First-principles data

| formula | symmetry | system | functional | remark | surface energy σ [J/m²] |
|---|---|---|---|---|---|
| Sc5Al3(100) slab | I4/mmm, No. 139 | 8.7 Å thick film | DFT (r2SCAN) | - | 1.31 |
| BaScCuTe3(010) slab | P21/m, No. 11 | 8.5 Å thick film | DFT (r2SCAN) | - | 0.44 |
| SrZn2F6 | P-31m | (11-20) surface, 8.0 Å film | optB88-vdW | doubtful: it includes the strain energy of another functional's geometry | 0.69 |
| FePt3Cu2(010) slab | Cmmm, No. 65 | 5.8 Å thick film | hybrid DFT (HSE06) | doubtful: it includes the strain energy of another functional's geometry | 1.98 |
| Tl2Cu2GeTe4 | Fmm2 | (110) surface, 16.5 Å film | HISS | doubtful: it includes the strain energy of another functional's geometry | 0.14 |
| GaAlNAs(110) slab | P2221, No. 17 | 10.7 Å thick film | PET-OMAD-S (machine-learned potential) | - | 0.41 |
| InAl3P3Sb(11-20) slab | R3m, No. 160 | 4.1 Å thick film | optPBE-vdW | doubtful: it includes the strain energy of another functional's geometry | 0.63 |
| MoRu6(100) slab | C2/m, No. 12 | 8.4 Å thick film | MS1 | doubtful: it includes the strain energy of another functional's geometry | 3.29 |